First-principles data

HfO2: monoclinic HfO2 with 1 Al and 1 H added, and 1 Hf and 2 O removed, structure 462991 was studied in PBEsol, where its ΔE vs. initial structure equals -3.10 eV.

Si: silicon with 1 C and 1 P added, and 3 Si removed, in charge state +1, structure de65fd was studied in PBEsol, where its ΔE vs. initial structure equals -0.33 eV.

Al2O3: α-Al2O3 with 1 Al and 1 H added, in charge state +2, structure a1f9c6 was studied in PBEsol, where its ΔE vs. initial structure equals 1.36 eV.

Within PBEsol, SiC: 4H-SiC with 1 B, 2 C and 1 O added, and 1 Si removed, in charge state −1, structure 45c04e is found to have a ΔE vs. initial structure of -1.73 eV.